compound & space group & system & theory & remark & result \\
\hline
Ge (germanium) & - & F$_{\mathrm{i}}$, under the most favorable growth conditions for the defect & r2SCAN with HSE06 band edges & - & formation energy with Fermi level at valence band top (charge +1) 1.52 eV \\
TiSn$_9$O$_{20}$ & C2/m & Sb$_{\mathrm{Sn}}$, 4i site at (0.4, 0, 0.9), under the growth conditions most favorable for the defect & r2SCAN with HSE06 band edges & - & formation energy with Fermi level at valence band top (charge 0) 0.39 eV \\
Li$_5$TaO$_5$ & C2/m & W$_{\mathrm{Ta}}$, under the most favorable growth conditions for the defect & r2SCAN with HSE06 band edges & - & formation energy with Fermi level at valence band top (charge +1) -3.10 eV; formation energy with Fermi level at valence band top (charge 0) 0.75 eV; formation energy with Fermi level at valence band top (charge -1) 5.36 eV \\
ordered Sc$_{0.125}$Ga$_{0.875}$N & Cm & Ga$_{\mathrm{N}}$, lattice site 2a (0.69 0 0.0), growth environment most favourable for its incorporation & r2SCAN with HSE06 band edges & further charges may be stable & formation energy with Fermi level at valence band top (charge +4) -1.39 eV; formation energy with Fermi level at valence band top (charge +3) 0.28 eV; formation energy with Fermi level at valence band top (charge +2) 1.04 eV \\
Ba$_3$Bi$_2$(PO$_4$)$_4$ & C2/c & Bi$_{\mathrm{Ba}}$, Wyckoff 4e, fractional coordinates (0, 0.05, 0.25), defect formation energy minimized over allowed chemical potentials & r2SCAN with HSE06 band edges & - & formation energy with Fermi level at valence band top (charge 0) 1.10 eV \\
ZnGa$_2$O$_4$ (zinc gallate) & Imma & Al$_{\mathrm{Zn}}$, under the most favorable growth conditions for the defect & r2SCAN with HSE06 band edges & further charges may be stable & formation energy with Fermi level at valence band top (charge 0) 0.49 eV \\
Ca$_2$VO$_4$Cl & Pbcm & La$_{\mathrm{Ca}}$, 4d site at (0.36, 0.53, 0.25), at the chemical potential limit giving the lowest defect formation energy & r2SCAN with HSE06 band edges & further charges may be stable & formation energy with Fermi level at valence band top (charge 0) 0.83 eV \\
Ti(SeO$_3$)$_2$ & P2$_1$/c & Nb$_{\mathrm{Ti}}$, under the most favorable growth conditions for the defect & r2SCAN with HSE06 band edges & further charges may be stable & formation energy with Fermi level at valence band top (charge +1) -2.43 eV; formation energy with Fermi level at valence band top (charge 0) 1.06 eV \\
Al$_4$SiO$_8$ & C2/m & Ti$_{\mathrm{Al}}$, 4i site at (0.24, 0, 0.64), under the growth conditions most favorable for the defect & r2SCAN with HSE06 band edges & - & formation energy with Fermi level at valence band top (charge 0) 0.74 eV \\
C$_{16}$H$_{14}$N$_4$O$_6$ & P2$_1$/c & V$_{\mathrm{H}}$, defect on 4e at 0.29, 0.14, 0.99, at the chemical potentials of the phases the host would decompose to & r2SCAN+rVV10 with HSE06 band edges & further charges may be stable & formation energy with Fermi level at valence band top (charge +1) 2.89 eV; formation energy with Fermi level at valence band top (charge -1) 3.12 eV \\
KNb$_3$O$_8$ (potassium triniobate) & Cmcm & O$_{\mathrm{i}}$, under the most favorable growth conditions for the defect & r2SCAN with HSE06 band edges & - & formation energy with Fermi level at valence band top (charge +1) 0.00 eV \\
BaSrO2 & R-3m & Fe on Sr's site, in the growth that favours it most & r2SCAN with HSE06 band edges & - & formation energy with Fermi level at valence band top (charge +4) -3.11 eV; formation energy with Fermi level at valence band top (charge +3) -2.91 eV; formation energy with Fermi level at valence band top (charge +2) -2.33 eV; formation energy with Fermi level at valence band top (charge +1) -0.90 eV \\
inverse spinel zinc orthostannate & Imma & Al$_{\mathrm{Zn}}$, 4c position, (x, y, z) = (0.25, 0.25, 0.25), growth chemical potentials minimizing the defect's E$_{form}$ & r2SCAN with HSE06 band edges & further charges may be stable & formation energy with Fermi level at valence band top (charge 0) 0.55 eV \\
Al2Se3 & Cc & Mn on Al's site, site 4a at 0.03 0.25 0.5, in the growth that favours it most & r2SCAN+rVV10 with HSE06 band edges & - & formation energy with Fermi level at valence band top (charge 0) 0.84 eV \\
Nb2MoO8 & P1 & interstitial O, in the growth that favours it most & r2SCAN with HSE06 band edges & - & formation energy with Fermi level at valence band top (charge +3) -1.67 eV; formation energy with Fermi level at valence band top (charge +1) 0.37 eV \\
Zn$_2$TaN$_3$ & Cmc2$_1$ & W$_{\mathrm{Ta}}$, at the chemical potentials of the host's decomposition phases & r2SCAN with HSE06 band edges & - & formation energy with Fermi level at valence band top (charge +1) -1.48 eV \\